Be3SiAs2Te2 (space group Cmm2) by DFT (r2SCAN) => magnetization M 0.0 μB per atom
Ti4Be5Si3 (space group P2/m) by DFT (r2SCAN) => magnetization M 0.0 μB per atom
SrPoSe3 (space group Pnma) by vdW-DF-cx => magnetization M 0.0 μB per atom
Cs3Bi2V3O12 (space group Cc) by DFT (r2SCAN) => magnetization M 0.0 μB per atom